Calculated properties

Calculations on Si: silicon with 2 B and 1 N added, and 2 Si removed, in charge state −1, structure 167e0f with r2SCAN meta-GGA yield an E_rel (start = 0) of -2.51 eV.
Calculations on HfO2: monoclinic HfO2 with 1 Al and 1 N added, and 1 Hf and 2 O removed, in charge state −2, structure 0b7e28 with r2SCAN meta-GGA yield an E_rel (start = 0) of -0.30 eV.